DFT results

According to RPBE//rev-vdW-DF2, the ALD surface step TiH(CH3)Cl2* + H* → Ti(CH3)Cl2* + H2* on the Al-terminated γ-TiAl(110) slab (remark: this method puts whole depositions too far uphill; may include the slab's own magnetism) has an energy change of the surface reaction, each species adsorbed on its own of 0.81 eV.